Q: What does r2SCAN meta-GGA give for Au3InO6 in C2/m?
A: The compression modulus is 111 GPa.

Q: What does r2SCAN meta-GGA give for ZrRuRhAl in P63mc?
A: The compression modulus is 178 GPa.

Q: What does r2SCAN meta-GGA give for Li₂Cu₅S₅ in #5?
A: The compression modulus is 80 GPa.

Q: What does r2SCAN meta-GGA give for Li₂AcAlS₄ in #40?
A: The compression modulus is 58 GPa.